DFT results

AlFeH₆Na [P312, trigonal], neutral F at an interstitial site (Fᵢ), calculated in a cell of 72 atoms | mTASK | net spin magnetisation per cell: 1.012 Bohr magnetons
AcFI₂, substitutional Br impurity at the I site (Br(I)) in a sheet, substitution level 1/18 | HISS | EA: 2.93 eV
TiNbSe [P4/nmm], sheet, 2 layers | HSE12+SOC | calculated bandgap energy: 0.00 eV
cubic perovskite BaNbO3 [Pm-3m] | optB88-vdW (remark: doubtful: the k-mesh, or the interpolation on it, may be too coarse) | density of electronic states g(E) within roughly 0.4 eV on either side of the Fermi level: 0.301 states/eV per atom